Calculated properties

trigonal BaCa(SO4)2 (P-3m1, #164) | r2SCAN | shear modulus 26.4 GPa | Young's modulus 68.9 GPa | Poisson ratio 0.30 | density 3.21 g/cm³ | hydrostatic bulk modulus 57.4 GPa | universal anisotropy index 1.2
SmTaO4 (C2/c) | r2SCAN (remark: 4f levels left out) | gap slope with pressure -0.8 meV/GPa | theoretical gap slope with log volume 0.13 eV | theoretical least direct gap slope with log volume 0.65 eV | hydrostatic bulk modulus 154 GPa
orthorhombic K2Be2Si6O15 (Cmc21, #36) | r2SCAN | nearest neighbours (Be–O) 1.57 Å | nearest neighbours (Si–O) 1.58 Å | nearest neighbours (K–O) 2.67 Å
hexagonal YSc2Al6 (P6/mmm, #191) | r2SCAN | resistivity times mean free path along worst axis 23.6 ×10⁻¹⁶ Ω m²
monoclinic K3Ta2S11 (C2/c, #15) | r2SCAN+rVV10 | energy above hull 1 meV/atom | cohesive energy 4.33 eV/atom | density 3.34 g/cm³ | formation energy with spin-orbit coupling -0.999 eV/atom
orthorhombic La2RuIn (Amm2, #38) | r2SCAN | electrons per atom (filled shells, La 5d) 2.1 | band centre from the Fermi level (filled shells, La 5d) -1.89 eV | electrons per atom (filled shells, La 4f) 0.2 | band centre from the Fermi level (filled shells, La 4f) -1.74 eV | electrons per atom (filled shells, Ru 4d) 7.4 | band centre from the Fermi level (filled shells, Ru 4d) -2.14 eV
monoclinic LiBa2GeH (P21/m, #11) | HSE06 | theoretical least direct gap 0.80 eV | theoretical band gap with spin-orbit coupling 0.67 eV
monoclinic Cu3InTiSe4 (P21/m, #11) | r2SCAN | electrons per atom (filled shells, Cu 3d) 9.7 | band centre from the valence band top (filled shells, Cu 3d) -2.35 eV | electrons per atom (filled shells, In 5s) 1.9 | band centre from the valence band top (filled shells, In 5s) -3.59 eV | electrons per atom (filled shells, In 5p) 0.9 | electrons per atom (filled shells, Ti 3d) 2.8
tetragonal FeRuIr2 (P4/mmm, #123) | r2SCAN | interband ε2 (0.5 eV) 141 | interband ε2 (0.75 eV) 111 | interband ε2 (1 eV) 107 | interband ε2 (1.25 eV) 82 | interband ε2 (1.5 eV) 58 | interband ε2 (2 eV) 42
monoclinic CaNiF4 (C2/c, #15) | r2SCAN+U | site moments (Ni) 1.74 μB
rhombohedral Ca3Ni2Pt7 (R-3m, #166) | r2SCAN | formation energy -0.77 eV per atom
antiperovskite Nd3InN (Pm-3m) | r2SCAN | formation energy -1.04 eV per atom
cubic Ru2ZrGa (Fm-3m, #225) | r2SCAN (remark: metallic, and in good metals electrons carry most of the heat) | bulk over shear modulus 2.60 | longitudinal sound speed 5.61 km/s | transverse sound speed 2.83 km/s | mean sound speed 3.17 km/s | Debye temperature 380 K | minimum lattice thermal conductivity 1.0 W/(m K)
tetragonal La2Sc2Ge2C (I4/mmm, #139) | r2SCAN | quadrupole coupling size (Sc) 56.1 MHz | highest NQR line (Sc) 12.0 MHz | field gradient Vzz (Ge) 0.02 ×10²¹ V/m² | field gradient Vzz (C) 0.62 ×10²¹ V/m² | field gradient's asymmetry (C) 0.00
tetragonal Nb6VCr (I4/mmm, #139) | r2SCAN | absorption of a small sphere in water (400 to 700 nm) 12 μm²/μm³ | absorption of a small sphere in water (700 to 1350 nm) 3.6 μm²/μm³
monoclinic Cs4B2S5 (Cm, #8) | r2SCAN+rVV10 | theoretical least direct gap 2.22 eV